Simulation summary

AM05 gives a (010) slab of TiNb2Mo3 (space group Amm2) (6.8 Å thick film) an electronic DOS in a window of about ±0.2 eV centered on the Fermi energy of 1.299 states/eV per atom. DSH gives Sc6MoO12 (space group R-3) a computed largest energy gap near the Fermi level of 4.856 eV and a computed gap between the highest occupied and lowest unoccupied levels of 4.856 eV. MS1 gives a Lu substitutional on Y in YScSb2 (space group R-3m) (1 in every 7 substituted) an electronic DOS in a window of about ±0.4 eV centered on the Fermi energy of 0.157 states/eV per atom. PBEsol+DMFT gives Ni2AsSe2 (space group P6_3/mmc) a largest persistent d-electron local moment in the paramagnet of 0.070 Bohr magnetons, a largest instantaneous d-shell magnetic moment of 1.042 Bohr magnetons and an effective mass enhancement of 1.177. HSE06 hybrid DFT gives a (110) slab of Mo4Rh5Zn (space group P4/mmm) (7.7 Å thick film) (remark: doubtful: it includes the strain energy of another functional's geometry) a surface energy per unit area of 2.84 J/m^2. PET-OMAD-S (machine-learned potential) gives Hf2Mo3Ge4 (space group P21/c) a bulk modulus B of 171 GPa. HSE06 hybrid DFT gives Cd11CuZn2S2Te12 (space group P1) a computed largest energy gap near the Fermi level of 1.274 eV and a computed gap between the highest occupied and lowest unoccupied levels of 0.000 eV. r2SCAN+D4 predicts that the (101) surface of BaIn2Te4 (space group P4/nbm) (8.1 Å film) has a surface energy per unit area of 0.50 J/m^2. optB88-vdW gives an Au substitutional on Ir (site 3 of 3) in Ca2Ir5B4 (space group Fmmm) (1 in every 15 substituted) an electronic DOS in a window of about ±0.4 eV centered on the Fermi energy of 0.190 states/eV per atom. rVV10 predicts that a freestanding sheet of TaW2S3Se3 (space group Cm) (1 layer thick) has a formation energy of -0.66 eV per atom. DFT (PBEsol) predicts that a neutral vacancy on the O sublattice (site 5 of 6) in Sc2ZnVO6 (space group P1) (30-atom simulation cell) has a total spin moment ms of the cell of 5 Bohr magnetons and a largest local magnetic moment (spin contribution) of 1.185 Bohr magnetons. DFT (PBEsol) gives Ag2Cu2TeO6 (space group C2/m) (remark: not the ground state) a bulk modulus B of 54 GPa. HSE06 hybrid DFT gives a (100) slab of ordered In0.2Al0.8P0.2Sb0.8 (space group I-4) (19.2 Å thick film) an ionisation energy of 5.33 eV. OFR2 predicts that ordered YGa0.2Al0.8 (space group P4/mmm) has an electronic DOS in a window of about ±0.2 eV centered on the Fermi energy of 0.373 states/eV per atom. HSE06 hybrid DFT predicts that ZrAg5 (space group C2/m) has an electronic DOS in a window of about ±0.4 eV centered on the Fermi energy of 0.380 states/eV per atom. DFT-LDA predicts that SrRhF6 (space group R-3m) has an electronic DOS in a window of about ±0.4 eV centered on the Fermi energy of 0.669 states/eV per atom, a spin polarization near EF of -45.56 % and a largest local magnetic moment (spin contribution) of 0.615 Bohr magnetons. r2SCAN+rVV10 predicts that a (100) slab of ordered AlP0.8Sb0.2 (space group I-4) (4.4 Å thick film) (remark: doubtful: it includes the strain energy of another functional's geometry) has a surface energy per unit area of 1.31 J/m^2. r2SCAN meta-GGA predicts that Sr3MgIn (space group Cmcm) has an average volume per atom of 38.8 A^3/atom. mBJ predicts that In6TeO12 (space group R-3) has a median ħω of optical transitions of 10.70 eV. DFT (PBEsol) gives AgInZrTe3 (space group P2_1/m) a length of lattice vector a of 8.741 angstrom, a b-axis lattice constant of 4.082 angstrom, a c-axis length of 9.899 angstrom, a mass per unit volume of 6.891 g/cm³, a mean nearest-neighbor separation of 2.887 angstrom and a β angle of the conventional unit cell of 108.0 deg. r2SCAN+D3(BJ) gives NaOsOCl4 (space group C2/m) (remark: doubtful) a magnetic moment per atom of 0.14 μ_B/atom. WC gives MoPt2Ag (space group P4/mmm) a computed band gap Eg of 0.00 eV. HSE06 hybrid DFT gives a (110) slab of V2MoMn (space group Fm-3m) (10.4 Å thick film) (remark: doubtful: it includes the strain energy of another functional's geometry) a surface energy per unit area of 3.21 J/m^2. r2SCAN meta-GGA predicts that neutral O in an interstitial position in InAl5N5P (space group P3m1) (48-atom simulation cell) has an electronic DOS in a window of about ±0.4 eV centered on the Fermi energy of 0.041 states/eV per atom. HSE06 hybrid DFT gives a (10-10) slab of Mg2RhSi (space group P6_3/mmc) (10.8 Å thick film) a workfunction of 3.62 eV. HISS predicts that a (110) slab of TiRuRhIn (space group F-43m) (4.4 Å thick film) has a workfunction of 4.59 eV. r2SCAN meta-GGA gives LiCu2AgO4 (space group Pmm2) a formation energy of -0.79 eV per atom. DFT (PBEsol) predicts that YLuSb2O8 (space group C2) has a directionally averaged hole effective mass (harmonic mean) of 3.234 m0, a Voigt–Reuss–Hill shear modulus of 79.59 GPa, a polycrystalline Young's modulus (Hill) of 204.2 GPa, a highest Γ-point phonon frequency of the simulation cell of 717.8 cm⁻¹, an isotropic Poisson ratio (VRH) of 0.282 and a speed of sound (longitudinal, polycrystalline) of 6.013 km/s. OFR2 gives a neutral vacancy on the Si sublattice (site 4 of 8) in Hf2TiNbSi8 (space group Pm) (24-atom simulation cell) an electronic DOS in a window of about ±0.4 eV centered on the Fermi energy of 0.305 states/eV per atom. DFT (PBEsol) gives L12 FeNi3 (space group Pm-3m) an electronic DOS in a window of about ±0.4 eV centered on the Fermi energy of 0.887 states/eV per atom, a spin polarization near EF of -60.38 %, a Voigt–Reuss–Hill shear modulus of 107.2 GPa, a polycrystalline Young's modulus (Hill) of 277.2 GPa, a largest local magnetic moment (spin contribution) of 2.828 Bohr magnetons and an isotropic Poisson ratio (VRH) of 0.293. Experiment gives it an ordered moment of 2.99 μB (Cu3Au type, for Fe, ordered state). r2SCAN meta-GGA gives Cu substituting for Ni in Pt2NiZn (space group P4/mmm) (1 in 8) a length of lattice vector a of 3.929 angstrom, a c-axis length of 3.538 angstrom, an average nearest-neighbor distance at the 12-coordinate dopant site of 2.696 angstrom and a volume change per atom of 0.967 %. rVV10 predicts that a F substitutional on S in ordered W0.5Mo0.5S0.5Se1.5 (space group R3m) (1 in every 4 substituted) (remark: doubtful) has a total spin moment ms of the cell of 1 Bohr magnetons and a largest local magnetic moment (spin contribution) of 0.273 Bohr magnetons.